First-principles data

We ran ωB97M-V//r2SCAN+rVV10 on the reaction HfCl4 → HfCl3* + Cl* at a full inhibitor layer of aniline (bound by aniline + OH* → C6H6N* + H2O; 4.2 per nm²) on a-HfO2 slab with 6.7 surface OH per nm² (in-plane cell area 1.19 nm²) (remark: not checked against measurements; an unconfirmed saddle; one patch of a glass that a learned potential made; other bonds change too) and found that its transition-state energy (relative to the separated reactants) is 0.99 eV, its activation barrier (from the adsorbed state) is 1.68 eV and its shift of the transition-state energy by the inhibitor (inhibited less uninhibited surface, each at its best site) is 3.53 eV. We ran r2SCAN+rVV10 on the reaction Si-O + HF → Si-F + H-O of one molecule with one Si-O bond in Hf2Si2O5N2 (amorphous) (one typical site, d(Si–O) = 1.68 Å, attacked Si bound to 2 O + 2 N, leaving O to 1 Si + 2 Hf, ∠(attacked–leaving–neighbor) = 92°, 127°) (remark: a learned potential made the glass; other bonds change too; the attacked bond doesn't fully break) and found that its zero-point correction to the reaction energy (from the free gas and the empty glass) is 0.10 eV. We ran r2SCAN + dilute-defect thermodynamics on an Al antisite on the Ru site (Al_{Ru}) in AlRu (Pm-3m) (remark: not checked against measurements; uses lower magnetic states in which it wasn't relaxed) and found that its effective (Arrhenius) formation energy at 300 °C (stoichiometric crystal) is 0.96 eV, its effective (Arrhenius) formation energy at 300 °C (0.2 at.% excess Al) is 0.00 eV and its effective (Arrhenius) formation energy at 300 °C (0.2 at.% excess Ru) is 1.92 eV. We ran RPBE ΔSCF on r2SCAN+rVV10 geometries on a C atom (bonded to O and Co; C-O 1.14 Å, C-Co 1.75 Å) of intact adsorbed Co(CO)3(NO) on uncovered (111) face of CoSi2 with a terminal silicon–cobalt–silicon trilayer (surface coverage 0.91 nm⁻²) (remark: not checked against measurements; at best metastable, as a reacted form is lower) and found that its core-level C 1s binding-energy shift (relative to C bonded to O and Co in gaseous Co(CO)3(NO), after adding the adsorbate-free surface's work function) is -2.13 eV. We ran r2SCAN+rVV10 on P21/c Hf0.5Zr0.5O2 with 12.5% of the cations replaced by Gd and 12.5% by Nb (0 GPa, Hf12Zr12Gd4Nb4O64 quasirandom supercell, single configuration) (remark: not checked against measurements; 4f levels left out) and found that its calculated band gap (counting any defect levels) is 3.33 eV. When Y-doped anatase TiO2 with 2 Y on the Ti sublattice and 2 H at interstitial sites per 8 f.u. (most stable configuration found, fully relaxed cell, P1 symmetry, ideal anatase axes with a ≤ b) is calculated with PBEsol on r2SCAN+rVV10 geometries (remark: not checked against measurements; the anatase cell is partly reconstructed), the mean Born effective charge of O along a is -3.04 e, the mean Born effective charge of O along b is -2.53 e, the mean Born effective charge of O along c is -2.70 e, the mean Born effective charge of H along a is 0.78 e, the mean Born effective charge of H along b is 0.67 e and the mean Born effective charge of H along c is 1.01 e. We ran a collision-limit estimate on ωB97M-V//PBE0-D3(BJ) with Lindemann falloff on the gas-phase reaction Co(tmeda)Cl2 → Co(tmeda)Cl + Cl (tmeda: tetramethylethylenediamine) (remark: not checked against measurements) and found that its log10 of an upper bound on the rate constant in s⁻¹ (300 °C, in 100 Pa of N2) is -20.9. We ran r2SCAN on r2SCAN+rVV10 geometries on a Cl atom (in Cl4Mo; bonded to Mo, and to Rh of the surface; one of 2 alike) of the adsorbed product of the step MoCl5 → MoCl4* + Cl* on bare Rh(111) (coverage 1.01 per nm²) (remark: the product may have lower forms) and found that its Bader charge of Cl (ground state) is -0.49 e, its Bader charge of Cl (with the core hole, counting its charge) is -0.01 e and its adsorbate's gain of Bader electrons with the core hole (which overstates the charge transfer) is 0.74. When a substrate-free layer, 1.21 nm thick, parallel to the (110) plane of AlNi (Pm-3m) (thickness: 6 atomic layers, adsorbate: H (ordered, top side only), coverage: 8.6 atoms/nm²) is calculated with RPBE on rescaled r2SCAN geometries (remark: this method missed its lab check on elements' work functions), the work function (mean of the top and bottom faces) is 4.42 eV. We ran HSE06-D3(BJ)//r2SCAN+rVV10 on AlCl3 adsorbed on a full inhibitor layer of (dimethylamino)trimethylsilane (bound by SiMe3(NMe2) + H* → SiC3H9* + C2H7N; 2.8 per nm²) on amorphous SiO2 with 4.1 OH per nm² (1.45 nm² cell) (remark: not checked against measurements; one patch of a glass that a learned potential made; the slab has a lower form) and found that its molecular adsorption energy (negative if bound) is -0.96 eV. When gaseous Mo(PhEt)(CO) (name: carbonyl(ethylbenzene)molybdenum) is calculated with binary-encounter-Bethe (BEB) theory on Hartree-Fock orbitals with an ωB97M-V threshold (remark: not checked against measurements; Hartree-Fock's electronic state may differ from DFT's), the total electron-impact ionization cross section at 8 eV is 0.824 Å², the total electron-impact ionization cross section at 10 eV is 2.33 Å², the total electron-impact ionization cross section at 12 eV is 3.94 Å², the total electron-impact ionization cross section at 15 eV is 6.65 Å², the total electron-impact ionization cross section at 20 eV is 12.0 Å² and the total electron-impact ionization cross section at 30 eV is 19.9 Å². When OBO adsorbed on the Mo(110) surface is calculated with rev-vdW-DF2, the net Bader charge on the adsorbate is -1.24 e, the work function change on adsorption (one adsorbate per 1.12 nm²) is 0.13 eV and the highest harmonic wavenumber of the adsorbate is 1428 cm-1. We ran r2SCAN on Cl at the Σ9 (114)[1-10] symmetric tilt grain boundary in fcc Cu (substituting for Cu, 0.92 solute atoms per nm²) (remark: a lower structure may exist) and found that its shortest Cl-Cu distance is 2.61 Å, its Bader charge of the Cl solute is -0.59 e and its expansion normal to the boundary, relative to the clean one is 0.09 Å. We ran HSE06-D3(BJ)//r2SCAN+rVV10 on the reaction [C6H5O]* + MoO2Cl2 → Cl* + [C6H5O]MoO2Cl at a full inhibitor layer of phenol (bound by phenol + OH* → C6H5O* + H2O; 3.6 per nm²) on a-Al2O3 slab with 7.2 surface OH per nm² (in-plane cell area 1.11 nm²) (remark: not checked against measurements; one patch of a glass that a learned potential made; the slab has a lower form) and found that its reaction energy (from the separated reactants to the separated products) is 0.64 eV. We ran LDA on Al0.75Sc0.25N (wurtzite), In content 12.5% of cation sites (0 GPa, one Al30Sc12In6N48 quasirandom supercell, lowest of the unconstrained ferroelectric switching paths found, 48 formula units) (remark: not checked against measurements) and found that its switching barrier is 79.6 meV per formula unit. When a superlattice of alternating rutile TiO2 and SnO2 layers in the (100) orientation (2 and 1 cation planes in turn, stress-free, space group Pnn2, the ideal rutile cell's axes) is calculated with LDA (remark: the same calculation in r2SCAN+rVV10 missed its lab check; the rutile cell can't hold a distortion that may lower it; functionals disagree on how polar it is; the cell is polar, so this may be a frozen ferroelectric's response; undoped rutile TiO2 comes out much too soft), the soft-mode frequency along a is 227 cm-1, the soft-mode frequency along b is 222 cm-1, the soft-mode frequency along c is 56 cm-1, the soft-mode share of the ionic permittivity along a is 0.58, the soft-mode share of the ionic permittivity along b is 0.64 and the soft-mode share of the ionic permittivity along c is 0.93. When SrAg4Sb2 (R-3m) (r2SCAN structure) is calculated with r2SCAN + Boltzmann transport with a constant relaxation time (remark: this method missed its lab check on Hall coefficients for a constant mean free path; the mean Hall coefficient's sign depends on the scattering that is assumed), the ordinary weak-field Hall coefficient at 295 K (negative if electron-like) (field along a) is -23.6 ×10⁻¹⁰ m³/C, the ordinary weak-field Hall coefficient at 295 K (negative if electron-like) (field along c) is 68.4 ×10⁻¹⁰ m³/C and the ordinary weak-field Hall coefficient at 295 K (negative if electron-like) (averaged over directions) is 7.05 ×10⁻¹⁰ m³/C. When the binding of the C6H4NO2⁻ anion to [Zn(H2O)6]²⁺ yielding [Zn(C6H4NO2)(H2O)4]⁺ + 2 H2O in water (ligand, in any protonation state: picolinate) is calculated with ωB97M-V/SMD//B3LYP-D4 with no outer waters (remark: this method missed its lab check; the method's mean absolute error on like measurements is 8.1 log units), the log10 of the binding constant at 25 °C is 11.7 and the standard Gibbs energy of reaction at 25 °C is -66.7 kJ/mol. We ran PBEsol ΔSCF on r2SCAN+rVV10 geometries on a surface Ni atom (bonded to 4 Si, and to Cl and Ta of the adsorbate; 0.3 Å above the adsorbate-free surface's top heavy atom) beside intact adsorbed TaCl5 on pristine NiSi(010) in the Pnma setting with b as the smallest lattice parameter (surface coverage 0.89 nm⁻²) (remark: its lab check passed, but had no case like this; the thin slab distorts; the surface is metastable, as it has a lower form; its calibration, in a metal, may not carry over; at best metastable, as a reacted form is lower) and found that its core-level Ni 2p3/2 binding energy (from the Fermi level, calibrated to one measured line) is 853.12 eV. When a Zn atom (with a share of the trapped electrons; neighbours O at 1.88, 2.04 and 2.25 Å; nearest metal In at 2.86 Å; 1.59 Å from the defect) at an O vacancy (charge 0; the missing O was bonded to 2 In and 2 Zn; nearest metals Zn at 1.6 Å, In at 1.9 Å, In at 2.2 Å, Zn at 2.4 Å and In at 3.5 Å) in non-crystalline In–Ga–Zn oxide with [In]:[Ga]:[Zn] = 2:1:1 is calculated with LAK on r2SCAN geometries (remark: such values missed their lab check; a learned potential made the glass; the sign means little, as η is near 1), the quadrupole coupling C_Q of ⁶⁷Zn is 25.0 MHz and the field-gradient asymmetry η is 0.89. When the gas-phase dissociative electron attachment e⁻ + Nb(OEt)3 → Nb(OEt)2⁻ + OEt is calculated with B2GP-PLYP-D3(BJ)//ωB97X-D3(BJ) (remark: not checked against measurements; spin-contaminated; a structure keeps a stray imaginary mode), the thermochemical threshold energy at 0 K is 3.87 eV. We ran harmonic transition-state theory on r2SCAN+rVV10//rev-vdW-DF2 on the reaction Ru(MeCp)2* → Ru(MeCp)* + (MeCp)* on Ru(0001) (remark: the same calculation in rev-vdW-DF2 missed its lab check on barriers; the saddle is mainly another motion than the bond's breaking) and found that its log10 of the forward rate constant in s⁻¹ (200 °C) is 0.3, its log10 of the forward rate constant in s⁻¹ (300 °C) is 2.6, its log10 of the forward rate constant in s⁻¹ (400 °C) is 4.1, its log10 of the backward rate constant in s⁻¹ (300 °C, per site at unit coverages) is -19.3 and its log10 of the reaction probability per collision from the gas (300 °C) is -0.5. When CCHO adsorbed on the Ir(211) surface is calculated with optB88-vdW//rev-vdW-DF2 (remark: the same calculation in rev-vdW-DF2 missed its lab check), the formation energy (against CH4(g), H2O(g) and H2(g)) is 2.14 eV. When the reaction Si-N + HCl → Si-Cl + H-N of one molecule with one Si-N bond in a-SiOCN containing 11 at.% H (Si40O40N18C10H14 cell) (one representative scissile bond of 1.81 Å making angles of 106° and 127° at N, first shells: 2 O and 2 N around the attacked Si, 3 Si around the leaving N) is calculated with r2SCAN on r2SCAN+rVV10 geometries (remark: not checked against measurements; the glass is a bond-switching model), the energy of the molecule beside the bond before it reacts (relative to the free gas and the empty glass) is 0.22 eV. When an O atom (neighbours Zn at 1.92 Å (which has 4 O), Zn at 2.03 Å (4 O), In at 2.09 Å (6 O), In at 2.28 Å (6 O); 1.77 Å from the defect) at an O vacancy (charge +2; the missing O was bonded to 1 In, 1 Ga and 2 Zn; nearest metals Zn at 1.6 Å, In at 2.3 Å, Zn at 2.3 Å, Ga at 2.7 Å and In at 3.4 Å) in amorphous InGaZnO4 (cooled at 270 K/ps) is calculated with LAK with a full core hole on r2SCAN geometries (remark: such values missed their lab check; a learned potential made the glass), the shift of the onset of the O K-edge absorption (relative to the same atom without the defect) is 0.50 eV and the shift of the centroid of the O K-edge absorption (relative to the same atom without the defect) is -0.03 eV. When a free pair of neutral nitrogen and platinum atoms (screened-to-unscreened ratio of the internuclear potential, for the lowest state found) is calculated with scalar-relativistic r2SCAN (remark: not checked against measurements; lacks spin-orbit coupling, which matters here), the screening function (0.8 Å apart) is 0.0144, the screening function (0.9 Å apart) is 0.00909, the screening function (1 Å apart) is 0.00560, the screening function (1.1 Å apart) is 0.00323, the screening function (1.2 Å apart) is 0.00162 and the screening function (1.3 Å apart) is 0.000529. We ran ωB97M-V//ωB97X-D3(BJ) on gaseous W(SiHCl2)Cl4 and found that its ground-state spin multiplicity is 2. When the gas-phase dissociative electron attachment e⁻ + SiHMe(OEt) → SiH(OEt) + CH3⁻ is calculated with CCSD(T)//ωB97X-D3(BJ) (remark: not checked against measurements), the thermochemical threshold energy at 0 K is 2.14 eV. We ran PBE0-D3(BJ)/SMD//B3LYP-D4 with no outer waters and a literature proton hydration energy on the acid dissociation equilibrium [Hf(OH)(H2O)7]³⁺ ⇌ [Hf(OH)2(H2O)6]²⁺ + H⁺ in water (remark: the same calculation in ωB97M-V/SMD missed its lab check; the method's mean absolute error on like measurements is 4.1 log units) and found that its pKa at 25 °C is -0.2. When an ordered monolayer of the phosphonic acid C8H19O3P (R-PO(OH)2 → RPO3H* + H*, R = octyl, H* on a surface anion) on bare wurtzite ZnO(10-10) (2.39 molecules per nm², 2 per cell) is calculated with rev-vdW-DF2 (remark: not checked against measurements; protons moved, so the layer isn't quite the equation's product), the reaction energy per molecule (from the uncoated surface and the gas, negative if favourable) is -3.74 eV and the reaction energy per area (from the uncoated surface and the gas, negative if favourable) is -8.9 eV/nm². When a Zn atom (bonded to 4 O; 3.98 Å from the defect) at an O vacancy (charge 0; the missing O was bonded to 3 In; nearest metals In at 1.8 Å, In at 2.0 Å, In at 2.6 Å, Ga at 3.4 Å and Ga at 4.0 Å) in non-crystalline In–Ga–Zn oxide with [In]:[Ga]:[Zn] = 1:2:1 is calculated with r2SCAN (remark: such values missed their lab check; a learned potential made the glass; includes a lasting rearrangement of the glass), the quadrupole coupling C_Q of ⁶⁷Zn is -24.4 MHz and the field-gradient asymmetry η is 0.33. We ran optB86b-vdW on r2SCAN geometries on W migration by the vacancy mechanism in NbC (Fm-3m) (on Nb's site, paired with a vacancy of Nb) (remark: not checked against measurements) and found that its solute-vacancy binding energy (positive if they attract) is 0.23 eV.